First-principles data

## HfSi4C4Sn (space group Cm, no. 8)
DFT (r2SCAN) results
remark: doubtful: it includes the strain energy of another functional's geometry
enthalpy of formation: 0.13 eV per atom